Simulation summary

1. MnCoNi2 in C2/m, No. 12: DFT (LDA) total magnetic moment per atom 0.2 Bohr magnetons per atom
2. ScMnPt2 in P4/mmm, No. 123: PBEsol+SOC total magnetic moment per atom 1.0 Bohr magnetons per atom
3. TiCo5Al4 in P4/mmm, No. 123, +2% axial strain in the [110] direction: DFT-PBEsol total magnetic moment per atom 0.0 Bohr magnetons per atom
4. LuMn2Sn2 in I4/mmm, No. 139, (100) in-plane biaxial strain of -4.5%: MS0 (remark: not the ground state) total magnetic moment per atom 0.0 Bohr magnetons per atom
5. Ca3FeN3 in Cmcm, No. 63: DFT-PBEsol total magnetic moment per atom 0.3 Bohr magnetons per atom
6. Ti2Cu3 in P4/nmm, No. 129, (001) in-plane biaxial strain of +1.2%: DFT-HSE06 total magnetic moment per atom 0.1 Bohr magnetons per atom
7. Hf2TiRuO8 in C2/m, No. 12: DFT-r2SCAN total magnetic moment per atom 0.2 Bohr magnetons per atom
8. Y2CoIr2Pd in C2/m, No. 12: HISS (remark: not the ground state) total magnetic moment per atom 0.4 Bohr magnetons per atom
9. Mn2B2Ge in Cmmm, No. 65: DFT-PBEsol total magnetic moment per atom 0.3 Bohr magnetons per atom
10. Fe7Co2 in P-3m1, No. 164: PBEsol+SOC total magnetic moment per atom 2.3 Bohr magnetons per atom
11. tetragonal rutile VO2, -3% axial strain in the [110] direction: DFT-r2SCAN total magnetic moment per atom 0.3 Bohr magnetons per atom
12. UPd2Si2 in I4/mmm, No. 139, (001) in-plane biaxial strain of +1.2%: DFT-PBEsol total magnetic moment per atom 0.0 Bohr magnetons per atom
13. CoAgRu6 in P2/m, No. 10: DFT-PBEsol total magnetic moment per atom 0.2 Bohr magnetons per atom
14. Cr3Rh13 in Amm2, No. 38, under an applied pressure of 8 GPa: DFT-r2SCAN total magnetic moment per atom 0.3 Bohr magnetons per atom
15. PuF3 in P6_3/m, No. 176: PBEsol+SOC total magnetic moment per atom 1.2 Bohr magnetons per atom
16. TiNbO4 in I-4m2, No. 119: SCAN total magnetic moment per atom 0.1 Bohr magnetons per atom
17. FeTlO3 in R-3, +2.25% shear strain between [1-100] and [11-20]: DFT (LDA) total magnetic moment per atom 0.0 Bohr magnetons per atom
18. VTiMoS6 in P3m1, No. 156, at the lattice parameters of WTiMoS6: DFT (LDA) total magnetic moment per atom 0.0 Bohr magnetons per atom
19. CuMg3O4 in R-3m, No. 166, at the lattice parameters of CdMg3O4: MS-PBEl total magnetic moment per atom 0.1 Bohr magnetons per atom
20. UNCl in P4/nmm, No. 129, +3% axial strain along [001] at fixed cross-section: LDA+U total magnetic moment per atom 0.7 Bohr magnetons per atom
21. MnAl2PbO6 in R3, No. 146: DFT (LDA) (remark: not the ground state) total magnetic moment per atom 0.3 Bohr magnetons per atom
22. FeIr8 in I4/mmm, No. 139: DFT (LDA) total magnetic moment per atom 0.2 Bohr magnetons per atom
23. Ti4Pd3Au in Pm, No. 6: AM05 total magnetic moment per atom 0.1 Bohr magnetons per atom
24. BaIrAlO6 in P-31m: DFT-r2SCAN (remark: doubtful) total magnetic moment per atom 0.0 Bohr magnetons per atom
25. Mn3Co4Ga in P4/mmm: DFT-PBEsol total magnetic moment per atom 1.5 Bohr magnetons per atom
26. C10H10FeN4O10 in P-1, No. 2, under an applied pressure of 1.5 GPa: mTASK total magnetic moment per atom 0.1 Bohr magnetons per atom
27. KFeSe2 in C2/c, +1.5% biaxial strain in the (001) plane: AM05 total magnetic moment per atom 0.0 Bohr magnetons per atom
28. MoMnCo6 in P-6m2, No. 187: N12 total magnetic moment per atom 0.5 Bohr magnetons per atom
29. Mn6Te5S in R3, No. 146, -0.8% axial strain in the [11-20] direction: DFT-PBEsol total magnetic moment per atom 0.0 Bohr magnetons per atom
30. Cs2FeBrF6 in I4/mmm, No. 139, opposite spins on successive (110) layers: DFT-HSE06 total magnetic moment per atom 0.0 Bohr magnetons per atom
31. MoCo2Al in Fm-3m, No. 225, up-up-down-down magnetic structure: DFT-r2SCAN total magnetic moment per atom 0.0 Bohr magnetons per atom
32. Ti4Mn3Pd in P4/mmm, No. 123, +1.6% axial strain in the [110] direction: TASK (remark: doubtful) total magnetic moment per atom 0.4 Bohr magnetons per atom